First-principles data

Within hybrid DFT (HSE06), C on Si's site with added H near the interface of SiO2 on 4H-SiC(11-20) (6.8 Å into the 4H-SiC from interface 1) (remark: one site in one model; this method missed its lab check) is found to have an isotropic C-13 hyperfine coupling of the atom with the most spin (charge state 0) of 101.8 MHz. Within hybrid DFT (HSE06), near-interface C_O plus F in an a-Al$_{2}$O$_{3}$/a-InGaZnO$_{4}$ stack (1.2 Å into the a-InGaZnO$_{4}$ from interface 1) (remark: one site in one model; its depth differs with its charge; this method missed its lab check) is found to have an isotropic C-13 hyperfine coupling of the atom with the most spin (charge state 0) of 55.2 MHz.